crystal; space group; system; method; remark; result; experimental value
Nb4TiC3; P63/mmc, #194; at 16 GPa; r2SCAN; -; "a 3.069 angstrom; c 24.45 angstrom; mass per unit volume 7.585 g/cm^3; mean nearest-neighbour distance 2.258 angstrom; shortest Nb–neighbor distance in the first coordination shell 2.140 angstrom; maximum first-shell Nb–neighbour separation r_max 2.203 angstrom"; -
PbHgS2; Amm2, #38; at 4 GPa; r2SCAN+rVV10; -; "a 4.157 angstrom; b-axis length 3.770 angstrom; c 11.20 angstrom; mass per unit volume 8.932 g/cm^3; mean nearest-neighbour distance 2.693 angstrom; average distance from the S site to its first coordination shell 2.967 angstrom"; -
TaFe4Au; F-43m; -; r2SCAN; doubtful; bulk modulus 163 GPa; -
CdHfF6; R-3; -; MACE-MPA-0 (machine-learned potential); -; cell volume per atom 17.3 Å³/atom; -
Ru3Ag2Co2; C2/m, #12; -; PBEsol+DMFT; -; computed band gap Eg 0.00 eV; -
CoPt3Ni4; Imm2, #44; -1% biaxial strain in the (100) plane; r2SCAN; -; cell volume per atom 12.5 Å³/atom; -
Sc3Zr3MnSb2; P-62m, #189; at 3 GPa; PBEsol; -; "a 7.655 angstrom; c 3.621 angstrom; mass per unit volume 6.390 g/cm^3; mean nearest-neighbour distance 2.794 angstrom; shortest Mn–neighbor distance in the first coordination shell 2.575 angstrom; maximum first-shell Mn–neighbour separation r_max 2.575 angstrom"; -
Mg2CuAlSe4; I-4, #82; at 6 GPa; HSE06; -; computed band gap Eg 3.14 eV; -
Ti2Ta2Nb2C3; C2/m, #12; +1.5% uniaxial strain along [100]; PBEsol; -; "N(E) within ~0.2 eV of EF 0.556 states/eV per atom; energy difference ΔE with respect to the unstrained lattice 1.209 meV/atom; uniaxial stress (+ tensile, − compressive) 1.732 GPa"; -
C3H3N7S3; P-1; -; rVV10; doubtful; mh* (harmonic average over directions) 5.841 m₀; -
cobalt digermanide (CoGe2); C2/m, #12; -; r2SCAN; -; cell volume per atom 14.3 Å³/atom; -
BaMg2Si2O7; C2/c, #15; +1% uniaxial strain along [100]; r2SCAN; -; electron effective mass m* 0.43 m₀; -
Ti5Cd3; Cmmm, #65; -; PET-MAD-S 1.6 (machine-learned potential); -; ΔHf 0.04 eV/atom; -
MgZn7S8; I-42m, #121; -; HSE06; -; computed smallest direct gap 3.501 eV; -
lanthanum scandate (LaScO3); P3m1, #156; -; PBEsol; -; "mass per unit volume 5.681 g/cm^3; mean nearest-neighbour distance 2.180 angstrom; a 3.680 angstrom; c 5.780 angstrom; mean distance between the scandium site and the 4 closest atoms 2.098 angstrom"; LaScO3 (perovskite, Pnma): density 5.786 g/cm³ (from unit-cell volume)
Mg3CuO4; Cmmm, #65; -; HSE06; -; maximum local spin moment 0.765 μB; -